Formula & Symmetry & Case & Theory & Remark & Axial ⁴⁷Ti hyperfine coupling b (A∥ = a + 2b) [MHz] \\
\hline
rutile TiO$_2$ & - & vacancy on the oxygen sublattice, charge +1, spin 1/2, about Cs symmetry, nucleus: Ti with 6 O at 1.99 to 2.05 Å, with the most spin & PBEsol on HSE06 geometries & hardly checked against measurements for such a metal; the defect's images may have set the spin's place; its structure isn't quite that of the measured centre; the orbital term is left out, and may be large & 6.81 \\
monoclinic HfO$_2$ & - & titanium replacing hafnium paired with a vacancy on the oxygen sublattice, charge +1, spin 1/2, on the O site with 3 Hf at a mean 2.08 Å, about C1 symmetry, nucleus: Ti with 6 O at 1.96 to 2.28 Å, part of the defect and with the most spin & hybrid DFT (HSE06) & transition-metal guests' couplings missed their lab check; the orbital term is left out, and may be large & 16.5 \\
diamond cubic Si & - & titanium interstitial, charge +2, spin 1, about C3v symmetry, nucleus: Ti with 10 Si at 2.48 to 2.81 Å, part of the defect and with the most spin & hybrid DFT (HSE06) & transition-metal guests' couplings missed their lab check; the orbital term is left out, and may be large & 2.72 \\
beta-Si3N4 & P63/m & interstitial Ti, charge +2, spin 1, about S6 symmetry, nucleus: Ti with 6 N at 2.39 Å, part of the defect and with the most spin & hybrid DFT (HSE06) & transition-metal guests' couplings missed their lab check; the orbital term is left out, and may be large & -0.32 \\